| Formula | Symmetry | Case | Method | Remark | Result |
|---|---|---|---|---|---|
| the aqueous cleavage of the Si-O bond of Si(OH)2F-OH by HF | - | 3 further explicit waters, etchant at 1 mol/L, an alternative to the lowest path found, associative path | r2SCAN-D4/SMD//B3LYP-D4 | this method missed its lab check | Gibbs energy barrier at 25 °C (largest rise from the reactants or any minimum reached first) 37.4 kJ/mol |
| β-silicon nitride | - | H_i–P_Si complex, charge 0, Cs symmetry, local vibrational mode: the 3rd highest of 3, mostly of atoms other than the defect's H, in a phonon gap | RPBE at r2SCAN's lattice | its lab check passed, but had no case like this | harmonic wavenumber 794 cm-1 |
| amorphous Al2O3 surface with an OH density of 7.2 nm⁻² | - | reaction O-[C3H9Si]* + MoO2Cl2 → O-MoO2Cl* + [C3H9Si]Cl at a full inhibitor layer of hexamethyldisilazane (bound by SiMe3(NHSiMe3) + H* → SiC3H9* + SiC3H11N; 2.7 per nm²), less one molecule per cell,, 1.11 nm² cell, gas at 10 Pa | transition-state theory on r2SCAN+rVV10 | not checked against measurements; one patch of a glass that a learned potential made; the slab has a lower form; with estimated vibrations | log10 of the prefactor of the reaction from the adsorbed state in s⁻¹ (400 °C) 12.2; log10 of the rate constant of the reaction from the adsorbed state in s⁻¹ (400 °C) 0.8 |
| CH3CHOH* → CH3CHO* + H* on Rh(111) | - | - | optB88-vdW//rev-vdW-DF2 | the same calculation in rev-vdW-DF2 missed its lab check | activation barrier from the adsorbed reactant 0.73 eV |
| titanium disilicide (TiSi2) | Cmcm, orthorhombic | Si_i | r²SCAN | another form has nearly the same energy | relaxation volume (216-site supercell) 20.0 Å³; distance from the defect atom to the nearest Si atom 2.21 Å |
| Al7BN8 | Cm, monoclinic | Ti_B, an ordered alloy | r2SCAN with HSE06 band edges | such peaks were too low in GaN; this method missed its lab check on levels | emission peak if radiative (hole capture at charge 0) 2.59 eV |
| anatase titanium dioxide | I41/amd, tetragonal | Y_Ti, charge +1, spin 1, about D2d symmetry, nucleus: Y with 6 O at 2.14 to 2.33 Å, part of the defect, 2.33 Å from the atom with the most spin | r2SCAN on HSE06 geometries | a lower, rearranged state exists; the isotropic part lacks core polarization | isotropic ⁸⁹Y hyperfine coupling a 5.24 MHz; axial ⁸⁹Y hyperfine coupling b (A∥ = a + 2b) 0.36 MHz |
| disilicon dinitride oxide (Si2ON2) | Cmc21, orthorhombic | Pt_Si | DD-RSH-CAM | spin-orbit coupling matters here, and is left out; less sure for a partly filled d or f shell; the host's gap may be too wide | transition level above valence band (-2/-3) 5.81 eV; transition level below conduction band (-2/-3) 2.30 eV; transition level above valence band (-3/-4) 6.60 eV; transition level below conduction band (-3/-4) 1.50 eV |
| amorphous MoO3 with 4.1 × 10¹⁴ OH/cm² (model of Mo native oxide) | - | (dimethylamino)trimethylsilane adsorbed, 1.46 nm² cell, gas at 10 Pa | transition-state theory on r2SCAN+rVV10 | not checked against measurements; a lower, reacted state exists; an electron probably moves on adsorption; one patch of a glass that a learned potential made; the adsorbed molecule is an ion | log10 of the equilibrium fractional coverage by the intact molecule, ignoring reactions (250 °C) -5.5 |
| organosilicate glass (SiCOH) with two methyl groups to three Si (modelled as Si27C18O45H54) | - | one CO2 molecule, at one cell's bottleneck, centred 1.99 Å from the nearest atom of the undisturbed glass, closest contact O to H 2.29 Å | rev-vdW-DF2 on r2SCAN+rVV10 geometries | not checked against measurements; the glass is a bond-switching model; one of the path's saddles is unconfirmed, so the barrier may be too low; a lower path may be missing | barrier to permeation (highest point of the easiest path through the glass, relative to the free gas) 0.12 eV; barrier to diffusion (highest point of the easiest path through the glass, relative to the lowest site) 0.40 eV |
| the gas-phase dissociative ionization e⁻ + PtO(OH)2 → PtO(OH) + OH⁺ + 2 e⁻ | - | - | r2SCAN-D4//ωB97X-D3(BJ) | not checked against measurements | thermochemical threshold energy at 0 K 15.32 eV |
| water-solvated C2H4O2S | - | singlet, protonated at carboxyl O and thiol S; ligand, in any protonation state: thioglycolate | B3LYP-D4/C-PCM with 12 explicit outer waters | - | mean number of hydrogen bonds donated to the outer waters 1; mean number of hydrogen bonds accepted from the outer waters 3 |
| clean (0001) surface of ruthenium | - | tricarbonyl(trimethylenemethane)ruthenium adsorbed on a full inhibitor layer of iodoethane (bound by EtI → C2H4* + I* + ½ H2; 2.5 per nm²), 1.57 nm² cell | transition-state theory on rev-vdW-DF2//r2SCAN+rVV10 | not checked against measurements; with estimated vibrations | log10 of the rate constant of molecular desorption in s⁻¹ (150 °C) 12.4 |
| amorphous In-Ga-O with In:Ga = 3:1 | - | In atom (bonded to 5 O; 3.21 Å from the defect) at an O vacancy (charge +2; the missing O was bonded to 4 In; nearest metals In at 2.4 Å, In at 2.5 Å, In at 2.6 Å, In at 3.1 Å and In at 3.2 Å) | r²SCAN | such values missed their lab check, which had only other elements; a learned potential made the glass; includes a lasting rearrangement of the glass | quadrupole coupling C_Q of ¹¹⁵In 174 MHz; field-gradient asymmetry η 0.30 |
| N on C's site with added H near the interface of SiO2 on 4H-SiC(11-20) | - | 2.4 Å into the 4H-SiC from interface 1 | r²SCAN | one site in one model; a metastable level in HSE06; the passivant doesn't stay bonded at the defect; its depth differs with its charge; the same calculation in HSE06 missed its lab check | transition level above valence band of 4H-SiC (+2/+1) 0.07 eV |
| neutral Sr atom interacting with a neutral Te atom in vacuum | - | lowest electronic state found, head-on collision, by centre-of-mass energy | scalar-relativistic LDA | not checked against measurements | distance of closest approach (at 1000 eV) 0.698 Å; distance of closest approach (at 3000 eV) 0.4908 Å |
| Cu(CF3C(O)CC(CF3)O)(cod) adsorbed on Cu(111) | - | cod: 1,5-cyclooctadiene | r2SCAN+rVV10//rev-vdW-DF2 | the same calculation in rev-vdW-DF2 missed its lab check; some starts fell apart, so it may be short-lived | formation energy (against Cu(s), CH4(g), H2O(g), HF(g) and H2(g)) 18.63 eV |
| wurtzite aluminum nitride | - | H_i–Vac_Al complex, charge 0, spin 1, about Cs symmetry, nucleus: Al with 4 N at 1.84 to 1.92 Å, 4.55 Å from the atom with the most spin | PBEsol on HSE06 geometries | - | quadrupole coupling eQVzz/h of ²⁷Al -4.63 MHz; net spin on the atom (in its Voronoi cell) 0.005 electrons |
| the reaction CH3C(CH)NC* + O* → CH3C(C)NC* + OH* on Ni(111) | - | - | rev-vdW-DF2 | - | C-H distance in the transition state (breaking bond) 1.45 Å; H-O distance in the transition state (forming bond) 1.28 Å; magnitude of the transition state's imaginary frequency (rigid slab) 1681 cm-1; net Bader charge on the adsorbate in the transition state -1.42 e; zero-point correction to the forward barrier -0.14 eV |
| gas-phase reaction Al(iPr)3 + HF → Al(iPr)2F + C3H8 | - | - | r2SCAN-D4//PBE0-D3(BJ) | - | reaction enthalpy at 298 K -216.9 kJ/mol |
| amorphous In-Zn-O with In:Zn = 1:3 | - | Zn atom (neighbours O at 1.89, 1.90, 2.11 and 2.26 Å; nearest metal Zn at 2.85 Å; 3.63 Å from the defect) at interstitial H (charge +1; as a hydroxyl; nearest metals Zn at 2.1 Å, Zn at 2.4 Å, In at 2.6 Å, In at 2.7 Å and Zn at 2.7 Å) | LAK ΔSCF on r2SCAN geometries | not checked against measurements; a learned potential made the glass; includes a lasting rearrangement of the glass; without the cell's charged background, about 0.2 eV higher per unit of positive charge | core-level Zn 2p binding-energy shift (relative to its element's mean in the defect-free film) 0.66 eV |
| beta-silicon carbide | - | N_i, 3C polytype, charge +2, spin 1/2, about C2v symmetry, nucleus: C with 1 N at 1.26 Å and 2 Si at 1.89 Å, 1.26 Å from the atom with the most spin | r2SCAN on HSE06 geometries | in a test radical the isotropic part was over 25% off the all-electron value | isotropic ¹³C hyperfine coupling a -18.1 MHz; axial ¹³C hyperfine coupling b (A∥ = a + 2b) 20.6 MHz |
| non-crystalline In–Ga–Zn oxide with [In]:[Ga]:[Zn] = 3:1:1 | - | O atom (bonded to 3 In; 3.14 Å from the defect) at interstitial H (charge +1; as a hydroxyl; nearest metals Zn at 2.4 Å, In at 2.6 Å, Ga at 2.7 Å, In at 3.1 Å and In at 3.1 Å) | HSE06 on r2SCAN geometries | such values missed their lab check; a learned potential made the glass | quadrupole coupling C_Q of ¹⁷O 4.18 MHz |
| periclase (magnesium oxide) | - | As_O, neutral, 1 unpaired electron, 1e20 defects/cm³ | HSE06 (partly with r2SCAN force constants) + T-matrix and Boltzmann transport | the same calculation in r2SCAN missed its lab check; leaves out scattering by the defect's spin or reorientation | lattice thermal conductivity at 300 K (free paths limited by boundaries to 20 nm) 14.1 W/(m K); lattice thermal conductivity at 300 K (free paths limited by boundaries to 100 nm) 20.2 W/(m K); lattice thermal conductivity at 300 K (free paths limited by boundaries to 1000 nm) 26.2 W/(m K) |
| gaseous B(SiH3)Cl2 | - | name: dichloro(silyl)borane | ωB97X-D3(BJ) | - | zero-point energy 0.854 eV; highest harmonic wavenumber 2263 cm-1 |
| h-BN-like Ga0.75Sc0.25N with 12.5% Lu substitution on the cation sublattice, layers constrained to be planar | - | stress-free, one quasi-random Ga30Sc12Lu6N48 cell | HSE06 on r2SCAN+rVV10 geometries | not checked against measurements | highest filled level relative to the wurtzite phase's (aligned at the anions) 0.86 eV; lowest empty level relative to the wurtzite phase's (aligned at the anions) -0.06 eV |
| aluminum- and scandium-doped Pca2_1 HfO2 with the two dopants on 6.25% and 6.25% of the cation sites respectively and 3.12% of the O sites vacant for charge compensation | - | stress-free, one quasi-random Hf28Al2Sc2O62 cell | r2SCAN+rVV10 | - | effective coordination number of O 3.3; mean bond length of O 2.105 Å |
| the gas-phase reaction cyclo[C(O)CH2CHCHCHCHCHCH] → cyclo[C(O)CHCHCHCHCHCHCH] + H | - | - | ωB97M(2)//PBE0-D3(BJ) | a species has a lower, rearranged form | reaction enthalpy at 298 K 372.5 kJ/mol |
| ZrO2 | P42/nmc | C on Zr's site | r2SCAN with HSE06 band edges | the host's gap may be too narrow; the carriers probably lie mostly on the host's atoms | transition level above valence band (+4/+2) 1.44 eV; transition level below conduction band (+4/+2) 4.27 eV; transition level above valence band (+2/0) 1.64 eV; transition level below conduction band (+2/0) 4.07 eV |
| monolayer H-MoTe2 on a polar monolayer of α-In2Se3 | - | 2×2 on √3×√3 cells, rotated by 30°, the polar layer strained to fit, the polar layer's dipole towards H-MoTe2, which lies on its fourfold side | r2SCAN+rVV10 | not checked against measurements | calculated band gap 0.92 eV |
| monoclinic ZrO2 (P21/c) alloyed with La and Mo at 6.25% and 3.12% of the metal sites, respectively | - | stress-free, one quasi-random Zr29La2MoO64 cell | r2SCAN+rVV10 | - | mean Born effective charge of La 4.35 e; mean Born effective charge of Zr 5.34 e; mean Born effective charge of Mo 6.34 e; mean Born effective charge of O -2.65 e |
| bixbyite indium oxide | Ia-3, cubic | H_i–Al_In complex, charge +1, C1 symmetry, atom: the defect's Al, with 6 O and 1 H as neighbours | r²SCAN | - | on-site force constant (stiffest axis, with all other atoms held) 16.2 eV/Å²; on-site force constant (middle axis, with all other atoms held) 14.0 eV/Å²; on-site force constant (softest axis, with all other atoms held) 10.3 eV/Å² |